{"compound": "Ba1 Br5 Mn1 Tl1", "space_group": "C2/c", "method": "r²SCAN+U+rVV10", "mean Bader charge on thallium atoms [e]": 0.74, "mean Bader charge on barium atoms [e]": 1.57, "mean Bader charge on manganese atoms [e]": 1.32, "mean Bader charge on bromine atoms [e]": -0.72}
{"compound": "Ga1 Ir1 Pd1 Sc1", "space_group": "F-43m", "method": "r2SCAN meta-GGA", "electronic density of states at the Fermi level N(EF) [per eV per atom]": 0.51}
{"compound": "Ba1 Sr1 Zn3", "space_group": "Cmcm", "method": "r²SCAN+rVV10", "Ba 5d projected DOS at the Fermi level (states/eV per Ba atom)": 1.31, "Sr 4d projected DOS at the Fermi level (states/eV per Sr atom)": 0.93, "Zn 3d projected DOS at the Fermi level (states/eV per Zn atom)": 0.007}
{"compound": "Ge13 Pt4 Y3", "space_group": "R3c", "method": "r2SCAN meta-GGA", "Y 4d projected DOS at the Fermi level (states/eV per Y atom)": 0.36, "Pt 5d projected DOS at the Fermi level (states/eV per Pt atom)": 0.20, "Ge 4s projected DOS at the Fermi level (states/eV per Ge atom)": 0.058, "Ge 4p projected DOS at the Fermi level (states/eV per Ge atom)": 0.19}
{"compound": "C1 Cl4", "space_group": "P21/c", "method": "HSE06 hybrid DFT", "computed electronic band gap [eV]": 5.9}
{"compound": "Co3 Mn3 O16 V2", "space_group": "P1", "method": "r²SCAN+U", "effective density of states at the valence band edge at 300 K [cm⁻³]": 5.3e+20, "ΔE to next VB (same spin) [eV]": 0.03, "depth of the opposite-spin valence-band top below the VBM [eV]": 0.13}
{"compound": "Sc5Al3C4", "space_group": "P4/mbm", "method": "r2SCAN meta-GGA", "average interband ε₂ between 800 and 2500 nm": 12}
{"compound": "Ag12ZnSn3", "space_group": "P4/mmm", "method": "r2SCAN meta-GGA", "per-atom electron population of the occupied Sn(5p) states": 3.2, "occupied Sn 5p band center relative to the Fermi level [eV]": -3.33}
{"compound": "Mn3Sb(PO4)6", "space_group": "R3", "method": "HSE06 hybrid DFT", "max abs(m) in Mn atomic spheres [μ_B]": 2.63, "max abs(m) in O atomic spheres [μ_B]": 0.19}
{"compound": "CaNiIr2Al4", "space_group": "R-3m", "system": "193Ir Mössbauer spectrum", "method": "r2SCAN meta-GGA", "chemical isomer shift of Ir relative to iridium metal [mm/s]": 0.88}
{"compound": "Ca2 Mo1 Nb1 O6", "space_group": "C2/m", "method": "r²SCAN+U shifted to the HSE06 gap", "computed absorption edge offset above Eg [eV]": 0.59, "direct absorption onset at α = 10 μm⁻¹ [eV]": 2.61, "direct-transition absorption coefficient α(589 nm) [per μm]": 0.00, "photovoltaic efficiency limit of a 0.5 μm film from direct optical transitions [%]": 10.4}
{"compound": "As1 Cr1 Te1", "space_group": "Pca21", "method": "r2SCAN meta-GGA", "magnitude of ms(Cr) with SOC [μ_B]": 2.99, "magnitude of ms(As) with SOC [μ_B]": 0.16, "total spin magnetization with SOC [μB per formula unit]": 3.00}
{"compound": "Al4 Pd13 Y6", "space_group": "Im-3m", "method": "r2SCAN meta-GGA", "reflectance trough wavelength [nm]": 500, "reflectance at the dip minimum [%]": 43}
{"compound": "C18 Er10 Mn13", "space_group": "I-43m", "method": "r2SCAN meta-GGA", "remark": "4f levels left out", "computed electronic band gap [eV]": 0.0}
{"compound": "C11H9F3RuS", "space_group": "P-1", "method": "r²SCAN+rVV10", "effective electron mass at 9° to the [111] direction [m0]": 5.0, "effective electron mass at 32° to the a* axis [m0]": 17, "effective electron mass at 15° to the [11−1] direction [m0]": 24}
{"compound": "B1 La2 Pd6 Si1", "space_group": "R-3m", "method": "r2SCAN meta-GGA", "EFG tensor eigenvalue Vzz for La [×10²¹ V/m²]": -0.32, "η of the EFG at La": 0.00, "La quadrupolar coupling magnitude [MHz]": 1.59, "highest zero-field quadrupole resonance frequency of the La nuclei [MHz]": 0.341, "EFG tensor eigenvalue Vzz for Pd [×10²¹ V/m²]": 10.3, "η of the EFG at Pd": 0.69}
{"compound": "LaAg2F6", "space_group": "C2/m", "method": "HSE06 hybrid DFT", "computed single-spin-channel band gap [eV]": 5.18}
{"compound": "O6 Pd2 Sb1", "space_group": "P42/mnm", "method": "r2SCAN meta-GGA", "incompressibility [GPa]": 212}
{"compound": "Li1 Mn1 Sb1", "space_group": "P4/nmm", "method": "r2SCAN meta-GGA", "average Bader volume of Li [Å³]": 4.1, "average Bader volume of Mn [Å³]": 16.8, "average Bader volume of Sb [Å³]": 46.8}
{"compound": "F11 Hf2 Li1 V1", "space_group": "C2/m", "method": "r²SCAN+U", "formation energy relative to the convex hull [meV/atom]": 1, "volumetric mass density [g cm⁻³]": 5.07, "heat of formation with spin-orbit effects included [eV atom⁻¹]": -3.760}
{"compound": "As2 Ge1 Hf3 Ru3", "space_group": "P-62m", "method": "r2SCAN meta-GGA", "unscreened intraband plasma energy [eV]": 3.48, "lowest unscreened intraband plasma energy over electric-field directions [eV]": 2.40, "energy of the lowest plasmon mode [eV]": 21.09, "solar-weighted absorptance of an optically thick sample [%]": 48, "T_vis of a 10 nm film [%]": 20, "spectral extent of optical hyperbolicity [eV]": 0.00}
{"compound": "Ge1 Pu1 Rb1 Se3", "space_group": "P21/m", "method": "r²SCAN+rVV10", "Ge quadrupolar coupling magnitude [MHz]": 39.4, "highest zero-field quadrupole resonance frequency of the Ge nuclei [MHz]": 6.52}
{"compound": "Al9 Ca1 Ni1", "space_group": "P63/mmc", "method": "r2SCAN meta-GGA", "resistivity–mean free path product along the worst axis [×10⁻¹⁶ Ω m²]": 17.9}
{"compound": "C1 In4 N3 Ti8", "space_group": "P-3m1", "method": "r2SCAN meta-GGA", "volume per atom [Å³ per atom]": 14}
{"compound": "C4H18N2O9P2Zn", "space_group": "P-1", "method": "HSE06 hybrid DFT", "computed electronic band gap [eV]": 6.8}
{"compound": "Br3 Ge1 K1", "space_group": "P21/m", "method": "r²SCAN+rVV10", "me* at 2° from a [m0]": 0.21, "me*[010] [m0]": 1.3, "conduction-band effective mass at 2° from the normal to the (001) plane [m0]": 4.1}
{"compound": "Ir1 K1 Na2 O4", "space_group": "I-4", "method": "r²SCAN shifted to the HSE06 gap", "ordinary index no at 589 nm (E ⊥ c)": 2.35, "RI at 589 nm (along c)": 1.64}
{"compound": "Cu1 Ir2 La4", "space_group": "C2/m", "method": "r2SCAN meta-GGA", "interband part of Im ε(ω) at a photon energy of 3 eV": 11, "interband part of Im ε(ω) at a photon energy of 5 eV": 7.7}
{"compound": "Na2NiVF7", "space_group": "Imma", "method": "r²SCAN+U", "mean Ni spin magnetic moment including the spin polarization it induces [μ_B]": 2, "mean V spin magnetic moment including the spin polarization it induces [μ_B]": 2}
{"compound": "Ca5 Ni1", "space_group": "Pnma", "method": "r2SCAN meta-GGA", "unscreened plasma frequency [eV]": 2.44, "rms Fermi velocity ⟨v_F²⟩^(1/2) [×10⁵ m/s]": 3.16, "ρ0λ product [×10⁻¹⁶ Ω m²]": 28.1, "minimum unscreened plasma frequency [eV]": 2.30, "maximum plasma frequency [eV]": 2.65, "resistivity–mean free path product along the best axis [×10⁻¹⁶ Ω m²]": 24.6}
{"compound": "B1 Ca2 F1 N2", "space_group": "Pnma", "method": "r2SCAN meta-GGA", "average Bader volume of Ca [Å³]": 12.2, "average Bader volume of B [Å³]": 3.5, "average Bader volume of N [Å³]": 20.1, "average Bader volume of F [Å³]": 14.9}
{"compound": "Th3Bi2N2", "space_group": "C2/m", "method": "r²SCAN+rVV10", "lightness in the CIE L*a*b* color space": 71, "colour parameter a*": 1, "color parameter b*": -3, "chroma C*": 3}